r2SCAN+rVV10 run on cubic Fe₃O₄ (#227), under 8 GPa pressure finished: D(E) averaged from about 0.4 eV below to about 0.4 eV above EF = 0.388 states/eV per atom, degree of spin polarisation around EF = -86.53 %, largest atomic spin magnetic moment = 3.730 Bohr magnetons [experimental value: Fe3O4 (Fd-3m) at ambient pressure: ordered moment 3.82 μB (for Fe, A site, polarized neutron diffraction)]
r²SCAN run on Fe2CoNi3B6 (Amm2) finished: D(E) averaged from about 0.4 eV below to about 0.4 eV above EF = 0.311 states/eV per atom, degree of spin polarisation around EF = -3.03 %, largest atomic spin magnetic moment = 1.653 Bohr magnetons
PBE run on RuCoSi4 (R-3m), at 16 GPa finished: D(E) averaged from about 0.4 eV below to about 0.4 eV above EF = 0.375 states/eV per atom
r2SCAN+D3(BJ) run on hexagonal Mo₃ReS₈ (#187), biaxially strained by -1.2% in the (0001) plane finished: D(E) averaged from about 0.4 eV below to about 0.4 eV above EF = 0.242 states/eV per atom, strain-induced change in total energy = 3.293 meV atom⁻¹, mean in-plane stress (negative in compression) = -2.558 GPa
PBEsol run on κ-Hf₉W₄S, biaxially strained by -2% in the (0001) plane finished: D(E) averaged from about 0.4 eV below to about 0.4 eV above EF = 0.843 states/eV per atom, strain-induced change in total energy = 9.917 meV atom⁻¹, mean in-plane stress (negative in compression) = -3.942 GPa
r²SCAN run on RhCo (R-3m) finished: D(E) averaged from about 0.4 eV below to about 0.4 eV above EF = 1.230 states/eV per atom, largest atomic spin magnetic moment = 2.064 Bohr magnetons
LDA run on cubic FeCuIr₄Se₈ (#216), under uniaxial strain of +1% in the [001] direction (remark: not the ground state) finished: D(E) averaged from about 0.4 eV below to about 0.4 eV above EF = 0.533 states/eV per atom, degree of spin polarisation around EF = -17.54 %, largest atomic spin magnetic moment = 2.910 Bohr magnetons
PBEsol run on CuCr2S2Te2 (Cm) finished: D(E) averaged from about 0.4 eV below to about 0.4 eV above EF = 0.336 states/eV per atom, degree of spin polarisation around EF = 40.36 %, largest atomic spin magnetic moment = 2.843 Bohr magnetons